At the LDA level, cubic CdNaCs2F6 in Fm-3m, cubic (remark: doubtful: the average over energy may be far from the value at the Fermi level itself, and can even change the other way) shows a density of states within about 0.2 eV of the Fermi level of 0.847 states/eV per atom. According to optB86b-vdW+U, orthorhombic Ti2O3 (dititanium trioxide) in Immm, orthorhombic has a density of states within about 0.2 eV of the Fermi level of 0.456 states/eV per atom. At the PBEsol level, Si5CGe4 in I-4m2 (+1.2% shear strain between [110] and [001]) shows a density of states within about 0.2 eV of the Fermi level of 0.087 states/eV per atom, an energy relative to the unstrained cell of 0.618 meV/atom and a shear stress of 0.884 GPa. At the vdW-DF3-opt1 level, PdNiAgIn2 in P3m1 (at 12 GPa) shows a density of states within about 0.2 eV of the Fermi level of 0.489 states/eV per atom. At the r²SCAN level, tetragonal Al3Mo2 in P4/m, tetragonal shows a density of states within about 0.2 eV of the Fermi level of 0.585 states/eV per atom. At the WC level, rhombohedral Mo4Nb2TaTi in R-3m, rhombohedral (on the lattice of TiTaW2Mo4) shows a density of states within about 0.2 eV of the Fermi level of 0.873 states/eV per atom. At the LDA level, trigonal Ga2In2NSb3 in P3m1, trigonal (on the lattice of In2Al2NSb3) shows a density of states within about 0.2 eV of the Fermi level of 0.198 states/eV per atom. At the rSCAN level, tetragonal Re3Si4 in I4/mmm, tetragonal (at 16 GPa) shows a density of states within about 0.2 eV of the Fermi level of 0.358 states/eV per atom.